{"compound": "Mo2Te3Se", "system": "sheet", "method": "rSCAN", "remark": "doubtful: it includes the strain energy of another functional's geometry", "energy of mixing from MoTe2 and MoSe2 as such sheets [meV/atom]": -18.32}
{"compound": "MoTeSe", "system": "two-dimensional crystal", "method": "PBE", "remark": "doubtful: it includes the strain energy of another functional's geometry", "energy of mixing from MoTe2 and MoSe2 as such sheets [meV/atom]": -46.74}